* orthorhombic tridymite (SiO2) in C222_1, #20, +3% strain along [010], no Poisson relaxation: Vashishta (force field) energy relative to the unstrained cell 2.371 meV/atom, uniaxial stress, positive in tension 1.724 GPa
* LaYAl2O6 in I-42m, +1.2% uniaxial strain along [110]: GGA-PBEsol energy relative to the unstrained cell 1.141 meV/atom, uniaxial stress, positive in tension 2.968 GPa
* BC2N in P2221, -0.8% biaxial strain in the (010) plane: rev-vdW-DF2 (remark: doubtful: it includes the strain energy of another functional's geometry) energy relative to the unstrained cell 5.207 meV/atom
* trigonal MoWSTe3 in P3m1, #156, +2.4% uniaxial deformation along [1-100]: rVV10 energy relative to the unstrained cell 5.269 meV/atom, uniaxial stress, positive in tension 2.853 GPa
* Na4MgAu in I422, +3% biaxial strain in the (110) plane: MACE-MPA-0 (machine-learned potential) energy relative to the unstrained cell 5.716 meV/atom, mean in-plane stress, positive in tension 0.996 GPa
* trigonal Pb2Ag5O6 in P-31m, #162, strained +2.25% in shear between [0001] and [11-20]: PET-OMat-S (machine-learned potential) energy relative to the unstrained cell 0.256 meV/atom, shear stress 0.221 GPa
* RuCoNiSi6 in P3m1, -2% uniaxial strain along [1-100]: SevenNet-l3i5 (machine-learned potential) energy relative to the unstrained cell 0.818 meV/atom, uniaxial stress, positive in tension -1.015 GPa
* orthorhombic ordered Ge0.25Si0.75O2 in Immm, #71, -4.5% strain along [010], no Poisson relaxation: rigid-ion Morse (force field) energy relative to the unstrained cell 29.26 meV/atom, uniaxial stress, positive in tension -26.00 GPa
* rhombohedral CrTiC2 in R-3m, #166, -3.6% strain along [0001], no Poisson relaxation: PET-OMat-S (machine-learned potential) energy relative to the unstrained cell 17.31 meV/atom, uniaxial stress, positive in tension -16.85 GPa
* monoclinic ordered GeS0.125Se0.875 in Pm, #6, strained +2.4% in shear between [010] and [100]: rev-vdW-DF2 energy relative to the unstrained cell 1.728 meV/atom, shear stress 1.000 GPa
* PtPdGeSi in P21/m, -0.5% biaxial strain in the (100) plane: CHGNet 0.3.0 (machine-learned potential) energy relative to the unstrained cell 0.226 meV/atom, mean in-plane stress, positive in tension -0.420 GPa
* trigonal ordered In0.5Al0.5P in P3m1, #156, (11-20) biaxial strain, ε = +1%: PET-MAD-S 1.6 (machine-learned potential) energy relative to the unstrained cell 2.115 meV/atom, mean in-plane stress, positive in tension 1.435 GPa
* orthorhombic Sn8AuCo in C222, #21, -2% uniaxial deformation along [100]: SevenNet-0 (machine-learned potential) energy relative to the unstrained cell 0.973 meV/atom, uniaxial stress, positive in tension -0.632 GPa
* NiFe in Cm, -2% biaxial strain in the (001) plane: PET-OMat-S (machine-learned potential) energy relative to the unstrained cell 6.894 meV/atom, mean in-plane stress, positive in tension -5.085 GPa
* TiTaNb2Co8 in R3m, +1.5% biaxial strain in the (0001) plane: MACE-MPA-0 (machine-learned potential) energy relative to the unstrained cell 5.490 meV/atom, mean in-plane stress, positive in tension 4.542 GPa
* Zr4Al3 in P6/mmm, +2.4% biaxial strain in the (0001) plane: EAM (force field) (remark: doubtful: it relaxed to a cell whose proportions differ from the given one's by over 8%) energy relative to the unstrained cell 12.26 meV/atom, mean in-plane stress, positive in tension 3.873 GPa